Computed values

compound, system, theory, remark, Ga 1s XPS binding energy shift (initial-state approximation) referenced to the mean of all Ga sites in the defect-free film [eV], "Ga 1s binding energy shift in the initial-state approximation, relative to the same atom without the defect [eV]"
InGaZnO4 in the amorphous state, "Ga atom (bonded to 4 O; 3.99 Å from the defect) at interstitial H (charge -1; as H on metal; nearest metals In at 1.7 Å, Ga at 1.9 Å, Ga at 2.9 Å, In at 3.4 Å and In at 3.5 Å)", r²SCAN, "not checked against measurements; a learned potential made the glass; usually not the lowest form at this charge; without the cell's charged background, about 0.2 eV higher per unit of positive charge; with the core hole its sign may differ", 0.12, -0.20